DFT results

We ran r2SCAN+rVV10 on F_S in stibnite antimony(III) sulfide (4c site, 3-fold coordinated by antimony, average site–Sb distance 2.75 Å) and found that its fluorine Bader net charge at a total defect charge of +1 is -0.77 e and its fluorine Bader net charge at a total defect charge of -1 is -0.79 e.

When F_i in zeta-niobia is calculated with DFT-r2SCAN (remark: the guest may have taken a host atom's site), the fluorine Bader net charge at a total defect charge of +4 is -0.72 e, the fluorine Bader net charge at a total defect charge of +3 is -0.73 e, the fluorine Bader net charge at a total defect charge of +2 is -0.73 e and the fluorine Bader net charge at a total defect charge of +1 is -0.73 e.